Task: estimate the DFT (PBEsol) result for monoclinic Cu1 Zr1 [#8].
Answer: minimum nearest-neighbour distance for Cu 2.518 Å

Q: What does DFT (PBE) give for monoclinic copper thiochromite (CuCr2S4) [#12] (remark: not the ground state)?
A: The minimum nearest-neighbour distance for Cu is 2.385 Å.